ordered GeS₀.₂₅Se₀.₅Te₀.₂₅ in Pm by LDA => harmonic mean of the directional hole effective masses 0.319 m0
ordered InCl₀.₅Br₀.₅, two-dimensional (2D) nanosheet, +2% biaxial strain in its plane by WC => harmonic mean of the directional hole effective masses 0.621 m0
ordered Li₄Si₀.₅Ge₀.₅O₄ in Amm2, +1.6% uniaxial strain along [010], other dimensions held by GLLB-SC (remark: doubtful) => harmonic mean of the directional hole effective masses 3.578 m0
ordered Sn₀.₅Ge₀.₅S in Cmc2₁ by rev-vdW-DF2 => harmonic mean of the directional hole effective masses 0.352 m0
ordered Sn₀.₂₅Ge₀.₂₅Si₀.₅O₂ in Immm, at 6 GPa by PBEsol => harmonic mean of the directional hole effective masses 1.279 m0
LiCuCl2 in R-3m, at 12 GPa by PBE => harmonic mean of the directional hole effective masses 1.325 m0
CrSi2 in P6422, +2.4% uniaxial strain along [0001] by r²SCAN => harmonic mean of the directional hole effective masses 1.219 m0, strain energy 7.914 meV atom⁻¹, stress along the uniaxial loading direction (positive for tension) 8.865 GPa [experiment: unstrained CrSi2 (C40, P6222): hole mass 5 m_e (density-of-states, approximate)]
ordered SnS₁.₅Se₀.₅ in Imm2, +2.4% uniaxial strain along [100], other dimensions held by vdW-DF (remark: doubtful) => harmonic mean of the directional hole effective masses 0.922 m0
ordered In₀.₅Al₀.₅N in P-6m2 by PBE => harmonic mean of the directional hole effective masses 0.607 m0
GeHf₃O₈ in Cmmm, at 6 GPa by r²SCAN (remark: doubtful) => harmonic mean of the directional hole effective masses 0.859 m0
ordered HfSn₀.₅Si₀.₅O₄ in I-4m2, -2% biaxial strain in the (100) plane by PBE (remark: doubtful) => harmonic mean of the directional hole effective masses 4.059 m0, strain energy 13.96 meV atom⁻¹
GeO₈TiZr₂ in Cm, +3% biaxial strain in the (100) plane by TPSS (remark: doubtful) => harmonic mean of the directional hole effective masses 5.879 m0
ordered Sn₀.₅Ge₀.₅Se₀.₅Te₀.₅ in Pmc2₁ by rev-vdW-DF2 (remark: doubtful: the gap is so narrow that the bands may be inverted) => harmonic mean of the directional hole effective masses 0.180 m0
In₂Te₅ in I4/m by PBE+D3(BJ) => harmonic mean of the directional hole effective masses 0.320 m0
SnGePCl, sheet by PBE (remark: doubtful) => harmonic mean of the directional hole effective masses 0.466 m0
BiO₆Pb₂Sc in Fm-3m by PBEsol (remark: doubtful) => harmonic mean of the directional hole effective masses 1.555 m0